1. β-Ga2O3 (C2/m), S on O's site next to Zn on Ga's site, charge 0, spin 1/2, on the Ga site with 4 O at a mean 1.84 Å and the O site with 3 Ga at a mean 1.91 Å, about Cs symmetry: DD-PBE0 on HSE06 geometries (remark: this charge is never the stable one) net spin on all the Ga atoms 0.00 electrons, net spin on all the O atoms 0.25 electrons, net spin on all the S atoms 0.73 electrons, net spin on all the Zn atoms 0.02 electrons
2. GaN (gallium(III) nitride), indium on the gallium site next to manganese on the gallium site, defect charge +1, electron spin 3/2, point symmetry ~C1: PBEsol on HSE06 geometries net spin on all the Ga atoms 0.13 electrons, net spin on all the In atoms 0.01 electrons, net spin on all the Mn atoms 2.69 electrons, net spin on all the N atoms 0.16 electrons